DFT results

[r²SCAN] Ca2Ge4Se3S3 (#10): lowest optical phonon at the zone centre (negative if imaginary) = -101.7 cm⁻¹
[EAM (force field)] MgCo2 (Fd-3m): lowest optical phonon at the zone centre (negative if imaginary) = 115.2 cm⁻¹
[PET-OMat-S (machine-learned potential)] Ta4CoAl3 (Cm): lowest optical phonon at the zone centre (negative if imaginary) = 73.60 cm⁻¹
[rVV10] Sn2SbTe2Se (#6): lowest optical phonon at the zone centre (negative if imaginary) = 25.31 cm⁻¹
[HSE] W3Te4 (#176): lowest optical phonon at the zone centre (negative if imaginary) = 52.26 cm⁻¹
[GGA-PBEsol] Ba3CaS4 (#123): lowest optical phonon at the zone centre (negative if imaginary) = 46.26 cm⁻¹
[MACE-MPA-0 (machine-learned potential)] Sc3Pd2GaSn3 (#174): lowest optical phonon at the zone centre (negative if imaginary) = 66.70 cm⁻¹
[PET-OMat-S (machine-learned potential)] TiMoNiRu5 (Pmm2): lowest optical phonon at the zone centre (negative if imaginary) = 107.5 cm⁻¹
[PET-OMat-S (machine-learned potential)] Co2PtTiSi2 (#115): lowest optical phonon at the zone centre (negative if imaginary) = 28.81 cm⁻¹
[HSE] VNiGa (P63/mmc): lowest optical phonon at the zone centre (negative if imaginary) = 71.33 cm⁻¹
[r²SCAN] EuMgAl3 (#119): lowest optical phonon at the zone centre (negative if imaginary) = 102.1 cm⁻¹
[PET-MAD-S 1.6 (machine-learned potential)] Al2NbB4 (#71): lowest optical phonon at the zone centre (negative if imaginary) = 207.8 cm⁻¹
[GGA-PBEsol] VZn5Ag2 (#139): lowest optical phonon at the zone centre (negative if imaginary) = 85.04 cm⁻¹
[LDA] GaAlPSb (#156), +3.38% [0001]/[11-20] shear strain: lowest optical phonon at the zone centre (negative if imaginary) = 54.20 cm⁻¹
[MACE-MPA-0+D3(BJ) (machine-learned potential)] InGaAl4As4P2 (#8): lowest optical phonon at the zone centre (negative if imaginary) = 57.77 cm⁻¹
[PET-MAD-S 1.6 (machine-learned potential)] Ta2TiNb3C6 (#156): lowest optical phonon at the zone centre (negative if imaginary) = 55.14 cm⁻¹